First-principles data

[transition-state theory on r2SCAN+rVV10] amorphous HfO2 with 6.7 OH per nm², reaction [C6H5O3P]H* + HfCl4 → [C6H5O3P]HfCl3* + HCl at a full inhibitor layer of phenylphosphonic acid (bound by PhPO3H2 + OH* → PC6H5O3* + H* + H2O; 3.3 per nm²), less one molecule per cell,, 1.19 nm² cell, gas at 10 Pa (remark: not checked against measurements; one patch of a glass that a learned potential made; with estimated vibrations): log10(net TOF / s⁻¹) at 150 °C, without competing reactions = 4.1, log10(net TOF / s⁻¹) at 250 °C, without competing reactions = 4.1, log10(net TOF / s⁻¹) at 350 °C, without competing reactions = 4.1